Calculated properties

When a neutral La monovacancy (V_La) (next to 4 Br and 2 Cl) in ordered La2Br2.5Cl0.5 (#12) (30-atom cell) is calculated with HSE06, the density of states within about 0.4 eV of the Fermi level is 0.285 states/eV per atom. We ran HISS on Fe8Al2Si (iron aluminum silicide) (#12) and found that its density of states within about 0.4 eV of the Fermi level is 0.264 states/eV per atom, its spin polarisation near the Fermi level is -17.98 % and its largest spin moment on one atom is 2.932 μB. We ran r²SCAN+SOC on Pb replacing Ag (Pb_Ag) in Ag3Te (silver telluride) (#221) (1 in 24) and found that its density of states within about 0.4 eV of the Fermi level is 0.202 states/eV per atom. When the Rh-Pt compound RhPt2 (#141) is calculated with TM, the density of states within about 0.4 eV of the Fermi level is 1.608 states/eV per atom.